Calculated properties

Q: What does AM05 give for Mg₄NbS₃O₂ [Cm] (remark: doubtful: it includes the strain energy of another functional's geometry)?
A: The ΔE_mix vs. I4/m Mg₄NbO₅ and I4/m Mg₄NbS₅ is 132.7 meV per atom.